{"compound": "Hf2ZrOs4Ir2Al2Si", "space_group": "P-3m1, no. 164", "system": "(11-20) face", "method": "r2SCAN", "work function [eV]": 4.49}
{"compound": "intermetallic Ta4MnAl7", "space_group": "R-3m, no. 166", "system": "(11-20) face", "method": "r2SCAN", "work function [eV]": 4.32}
{"compound": "CoTa3Se6", "space_group": "P6322", "system": "(0001) surface", "method": "r2SCAN", "work function [eV]": 4.42}
{"compound": "palladium sulfide (Pd4S)", "space_group": "P-42_1c, no. 114", "system": "(102) face", "method": "r2SCAN", "work function [eV]": 4.98}
{"compound": "intermetallic Ti2CuAl3", "space_group": "R-3m, no. 166", "system": "(02-21) face", "method": "r2SCAN", "work function [eV]": 4.20}
{"compound": "CoIr2", "space_group": "P63/mmc", "system": "(0001) surface", "method": "r2SCAN", "work function [eV]": 5.36}
{"compound": "intermetallic Li2Pt3Cu2", "space_group": "Ibam, no. 72", "system": "(110) face", "method": "r2SCAN", "work function [eV]": 4.02}
{"compound": "palladium indium boride (Pd6In2B)", "space_group": "Fm-3m, no. 225", "system": "(110) face", "method": "r2SCAN", "work function [eV]": 4.38}